Simulation summary

1. K$_{2}$PuOs$_{3}$O$_{12}$ (space group C2, #5): r²SCAN magnetic moment 0.0 μB/atom
2. K$_{2}$Ti$_{2}$S$_{5}$ (space group C2/c, #15): r²SCAN electrons per atom (filled shells, K 3p) 6.0, band centre from the valence band top (filled shells, K 3p) -12.78 eV, electrons per atom (filled shells, Ti 3d) 2.6, electrons per atom (filled shells, S 3p) 4.8, band centre from the valence band top (filled shells, S 3p) -1.83 eV
3. La$_{3}$Zn$_{4}$Ge$_{4}$ (space group Immm, #71): r²SCAN permittivity at 633 nm (ε1) 7.5, permittivity at 633 nm (ε2) 20
4. Ta$_{5}$Nb$_{6}$W (space group Immm, #71): r²SCAN states at Fermi level with spin-orbit coupling 1.23 per eV per atom, cohesive energy with spin-orbit coupling 6.94 eV/atom
5. VMnB2 (space group Pnma): r²SCAN nearest neighbours (B–B) 1.74 Å, nearest neighbours (Mn–B) 2.03 Å, nearest neighbours (V–B) 2.28 Å
6. Hf$_{4}$VIn$_{3}$ (space group P4/mmm, #123): r²SCAN nearest neighbours (Hf–V) 2.85 Å, nearest neighbours (Hf–In) 3.10 Å
7. RaCuSi$_{2}$O$_{6}$ (space group I4/mmm, #139): r2SCAN shifted to the HSE06 gap onset of direct absorption at 1 per μm 4.30 eV, calculated onset above band gap 0.03 eV, onset of direct absorption at 10 per μm 4.30 eV, direct absorption at 589 nm 0.00 per μm, efficiency of an ideal solar cell 0.5 μm thick by direct absorption 0.0 %
8. Cs3Sb2I9 (space group P63/mmc): HSE calculated least direct gap 2.35 eV, calculated band gap with spin-orbit coupling 1.96 eV, calculated least direct gap with spin-orbit coupling 2.21 eV [lab value: Cs3Sb2I9 (layered perovskite, P-3m1): band gap 2.05 eV]
9. Ba2SrB6O12 (space group R-3c): r²SCAN electron density of states mass 0.58 m_e, effective density of conduction states at 300 K 1.1e+19 per cm³, distance to the next conduction band 1.01 eV, hole mass 3.0 m_e, hole density of states mass 8.8 m_e, effective density of valence states at 300 K 6.6e+20 per cm³
10. Y$_{5}$Mg$_{4}$Pd (space group P4/mmm, #123): r²SCAN plasma frequency 3.17 eV, rms Fermi velocity 3.78 ×10⁵ m/s, resistivity times mean free path 19.8 ×10⁻¹⁶ Ω m², lowest plasma frequency 2.97 eV, highest plasma frequency 3.26 eV, resistivity times mean free path along best axis 18.9 ×10⁻¹⁶ Ω m²
11. CoPaTe$_{2}$ (space group P1, #1): r²SCAN r2SCAN gap without the coupling 0.54 eV
12. Sr5AgGa2 (space group I4/mcm): r²SCAN interband ε2 (3 eV) 2.7, interband ε2 (5 eV) 4.6
13. KU$_{2}$Se$_{6}$ (space group Immm, #71): r2SCAN+rVV10 sizes of spin moments (with spin-orbit coupling, U) 1.90 μB, net spin moment (with spin-orbit coupling) 4.08 μB per formula unit
14. FrBa$_{2}$Cr$_{2}$F$_{11}$ (space group I4/mmm, #139): r2SCAN+U largest spin moment within a sphere 2.39 μB
15. La$_{3}$AuO$_{6}$ (space group P2/m, #10): r²SCAN elastic constant (C46) -7.3 GPa
16. C$_{15}$H$_{20}$N$_{2}$O$_{3}$ (space group Cc, #9): r2SCAN+rVV10 hole mass (along b) 13 m_e, hole mass (at 5° from a) 42 m_e